rev-vdW-DF2//r²SCAN+rVV10 run on bare (111) face of copper, HfCl4 adsorbed on a full inhibitor layer of 1-hexene (bound by BuCHCH2 → C6H11* + ½ H2; 2.7 per nm²), 1.48 nm² cell (remark: not checked against measurements) finished: molecular adsorption energy (negative if bound) = -0.52 eV
transition-state theory on optB88-vdW//r²SCAN+rVV10 run on bare Mo(110), reaction Ta(NtBu)(NMe2)3 → Ta(NtBu)(NMe2)2* + NMe2* (Ta(NtBu)(NMe2)3 = (tert-butylimido)tris(dimethylamido)tantalum) at a full inhibitor layer of aniline (bound by aniline → C6H6N* + ½ H2; 2.6 per nm²), less one molecule per cell,, 1.54 nm² cell, gas at 10 Pa (remark: not checked against measurements; from a constrained structure, not a true saddle; its electronic state is in doubt; with estimated vibrations) finished: Arrhenius activation energy for reaction from the adsorbed state (250 °C) = 0.53 eV, log10 of the surface reaction rate constant relative to the adsorbed state, k in s⁻¹, T = 250 °C = 4.6, log10(r_fwd / s⁻¹) per site at 250 °C, reverse reaction neglected = -0.3
r²SCAN+rVV10 run on clean distorted cubic-phase TaN(100), reaction hexyne → C6H10* (in which its C bonds to the surface's N; hexyne = 3-hexyne), 1.54 nm² cell (remark: a structure isn't fully relaxed; the ideal slab's distortion is peculiar to this cell) finished: q_B(reacting Ta, TS) from Bader charge analysis = 1.88 e, q_B(reacting N, TS) from Bader charge analysis = -1.56 e
r²SCAN+rVV10 run on amorphous SiO₂ surface with an OH density of 4.1 nm⁻², reaction O-H* + HfCl4 → O-HfCl3* + HCl at a full inhibitor layer of octylphosphonic acid (bound by OctPO3H2 + OH* → PC8H18O3* + H2O; 4.1 per nm²), less one molecule per cell,, 1.45 nm² cell (remark: one patch of a glass that a learned potential made; the reference layer relaxed to a lower form; the slab has a lower form) finished: q_B(reacting O, TS) from Bader charge analysis = -1.52 e, q_B(reacting H, TS) from Bader charge analysis = 0.39 e, q_B(reacting Hf, TS) from Bader charge analysis = 2.59 e, q_B(reacting Cl, TS) from Bader charge analysis = -0.39 e
transition-state theory on optB88-vdW//r²SCAN+rVV10 run on amorphous HfO2 with 6.7 OH per nm², dimethylbis(methylcyclopentadienyl)hafnium adsorbed on a full inhibitor layer of acetylacetone (enol) (bound by Hacac + OH* → C5H7O2* + H2O; 3.3 per nm²), less one molecule per cell,, 1.19 nm² cell, gas at 10 Pa (remark: not checked against measurements; one patch of a glass that a learned potential made; with estimated vibrations) finished: log10 of the equilibrium fractional coverage by the intact molecule at 250 °C, ignoring reactions = -6.3
transition-state theory on HSE06-D3(BJ)//r²SCAN+rVV10 run on amorphous Al₂O₃ surface with an OH density of 7.2 nm⁻², reaction GaCl3 → GaCl2* + Cl* at a full inhibitor layer of aniline (bound by aniline + OH* → C6H6N* + H2O; 4.5 per nm²), less one molecule per cell,, 1.11 nm² cell, gas at 10 Pa (remark: not checked against measurements; from a constrained structure, not a true saddle; one patch of a glass that a learned potential made; the slab has a lower form; the top may be a constrained point on the way into the layer; with estimated vibrations) finished: log10 of the surface reaction rate constant relative to the adsorbed state, k in s⁻¹, T = 250 °C = 10.4
rev-vdW-DF2//r²SCAN+rVV10 run on TiN(100) (clean surface), reaction [CH3O]* + Ru(chd)(CO)3 → [CH3O]Ru(chd)(CO)2* + CO (Ru(chd)(CO)3 = tricarbonyl(1,3-cyclohexadiene)ruthenium) at a full inhibitor layer of trimethoxy(propyl)silane (bound by Si(nPr)(OMe)3 → SiC5H13O2* + CH3O*; 1.7 per nm²), less one molecule per cell,, 1.78 nm² cell (remark: not checked against measurements; a spectator ligand has slipped on or left its metal) finished: E_TS relative to the separated reactants = 2.12 eV, surface reaction barrier starting from the adsorbed state = 2.76 eV, reaction energy to the adsorbed products, relative to the separated reactants = 1.60 eV, overall reaction energy, separated reactants to separated products = 1.72 eV
rev-vdW-DF2//r²SCAN+rVV10 run on Cu₂O(100) with 5.6 bridging OH per 100 Å² (model for the native oxide on copper), reaction HfCl4 → HfCl4* (between the inhibitors) at a full inhibitor layer of 3-hexyne (bound by hexyne + H* → C6H11*; 2.8 per nm²), 1.43 nm² cell (remark: not checked against measurements; a lower path may exist; the top may be a constrained point on the way into the layer) finished: E_TS relative to the separated reactants = 0.11 eV, surface reaction barrier starting from the adsorbed state = 0.94 eV
transition-state theory on HSE06-D3(BJ)//r²SCAN+rVV10 run on La₂O₃(0001) (hexagonal, hydroxylated, 10.0 OH/nm²), bis(ethylcyclopentadienyl)ruthenium adsorbed on a full inhibitor layer of butanethiol (bound by BuSH + OH* → C4H9S* + H2O; 5.8 per nm²), less one molecule per cell,, 1.20 nm² cell (remark: not checked against measurements; the slab has a lower form; the surface has many forms, and lower ones may exist; with estimated vibrations) finished: Arrhenius activation energy of molecular desorption at 250 °C = 0.68 eV, 150 °C rate constant for desorption as the intact molecule, as log10(k/s⁻¹) = 10.1, 250 °C rate constant for desorption as the intact molecule, as log10(k/s⁻¹) = 11.7, 350 °C rate constant for desorption as the intact molecule, as log10(k/s⁻¹) = 12.7
transition-state theory on optB88-vdW//r²SCAN+rVV10 run on bare (0001) face of cobalt, reaction CoCp(CO)2 → Co(CO)2* + C5H5* (CoCp(CO)2 = dicarbonyl(cyclopentadienyl)cobalt) at a full inhibitor layer of (dimethylamino)trimethylsilane (bound by SiMe3(NMe2) → SiC5H14N* + ½ H2; 2.0 per nm²), less one molecule per cell,, 1.47 nm² cell, gas at 10 Pa (remark: not checked against measurements; from a constrained structure, not a true saddle; other bonds change too; with estimated vibrations) finished: log10 of the surface reaction rate constant relative to the adsorbed state, k in s⁻¹, T = 250 °C = 1.4
transition-state theory on optB88-vdW//r²SCAN+rVV10 run on 0.50 ML O/W(110) in the (2×1) phase (3-fold hollow sites), reaction MoCl5 → MoCl4* + Cl* at a full inhibitor layer of butanethiol (bound by BuSH → C4H9S* + ½ H2; 5.3 per nm²), 1.70 nm² cell, gas at 10 Pa (remark: not checked against measurements; a higher saddle may lie on the way; a product has no bond to the surface, and might desorb; an inhibitor lifts off the surface, over an unknown barrier; an unconfirmed saddle; each molecule is taken to wait as the bound ion; includes a rearrangement of the surface; the adsorbed precursor is ionized, so this holds only at about one per cell; the inhibitors move aside, over an unknown barrier; the product can fall back, so it assumes a further step that takes 1 s; with estimated vibrations) finished: common logarithm of the net per-site reaction rate in s⁻¹ at 250 °C, competition from other reactions ignored = -10.9, common logarithm of the net per-site reaction rate in s⁻¹ at 400 °C, competition from other reactions ignored = -10.4, common logarithm of the net per-site reaction rate in s⁻¹ at 550 °C, competition from other reactions ignored = -11.0
transition-state theory on optB88-vdW//r²SCAN+rVV10 run on amorphous MoO3 with 4.1 OH per nm² (a model of molybdenum's native oxide), carrying the product of O-H* + Ru(EtCp)(NC4H4) → O-Ru(EtCp)* + pyrrole, H2 adsorbed, 1.46 nm² cell (remark: not checked against measurements; one patch of a glass that a learned potential made; the precursor's own reaction is doubtful) finished: Arrhenius activation energy of molecular desorption at 250 °C = 0.04 eV, 150 °C rate constant for desorption as the intact molecule, as log10(k/s⁻¹) = 12.1, 250 °C rate constant for desorption as the intact molecule, as log10(k/s⁻¹) = 12.2, 350 °C rate constant for desorption as the intact molecule, as log10(k/s⁻¹) = 12.2, 450 °C rate constant for desorption as the intact molecule, as log10(k/s⁻¹) = 12.3